Simulation summary

When Ag2MnF6 in #12 is calculated with HSE06 hybrid DFT, the largest spin moment on one atom is 2.745 μB.
When Ti3Te4 in R-3m (on the lattice of Sn3Te4) is calculated with HSE06 hybrid DFT, the largest spin moment on one atom is 1.376 μB.